Computed values

chlorine-on-oxygen substitutional defect in InGaZnO₄ (amorphous, low density, 4.75 g/cm³), charge +1, as a chloride ion, with Cl bonded to In at 2.43 Å, Ga at 2.55 Å, In at 2.60 Å / r2SCAN meta-GGA (remark: a learned potential made the glass; a lower form of another sort isn't counted) / ω_max of the defect (harmonic, host fixed): 318 cm-1 / net Bader charge of that chlorine atom: -0.62 e
F_O in amorphous In-Ga-Zn-O (In:Ga:Zn = 5:1:6), +1 charge state, F as fluoride coordinated to three In atoms at 2.18, 2.29 and 2.35 Å / r2SCAN meta-GGA (remark: a learned potential made the glass) / ω_max of the defect (harmonic, host fixed): 379 cm-1 / net Bader charge of that fluorine atom: -0.81 e
amorphous indium gallium oxide (In:Ga = 2:1 in atomic ratio) with interstitial oxygen, charge -2, as an oxide ion, with O bonded to Ga at 1.88 Å, In at 2.05 Å, In at 2.10 Å / r2SCAN meta-GGA (remark: a learned potential made the glass) / ω_max of the defect (harmonic, host fixed): 669 cm-1 / net Bader charge of that oxygen atom: -1.32 e